formula, space group, system, theory, computed widest gap near the Fermi level [eV], computed gap between filled and empty levels [eV]
CdI2-type silicon(IV) sulfide, "P-3m1, trigonal", "Se substitutional on S, 2.08% Se substitution", HSE06+D3, 2.160, 2.160